Compound, Case, Method, Result
CH3C(O)2CHC(CH3)O on Rh(211), -, rev-vdW-DF2, net Bader charge on the adsorbate -1.24 e; work function change on adsorption (one adsorbate per 1.07 nm²) -0.59 eV; highest harmonic wavenumber of the adsorbate 3043 cm-1
NH2 on the (0001) surface of ruthenium precovered with 11.8 oxygen atoms per nm², simulation cell of 1.02 nm² in the surface plane, rev-vdW-DF2, net Bader charge on the adsorbate -0.19 e; work function change on adsorption -0.57 eV; highest harmonic wavenumber of the adsorbate 3412 cm-1
CHCHCHCHCCHC adsorbed on Ir(111), -, rev-vdW-DF2, net Bader charge on the adsorbate -0.72 e; work function change on adsorption (one adsorbate per 1.03 nm²) -1.18 eV; highest harmonic wavenumber of the adsorbate 3072 cm-1
SiClF surface species on a Mo3Si(110) slab with silicon termination, -, rev-vdW-DF2, net Bader charge on the adsorbate -0.26 e; work function change on adsorption (one adsorbate per 1.35 nm²) 0.26 eV; highest harmonic wavenumber of the adsorbate 836 cm-1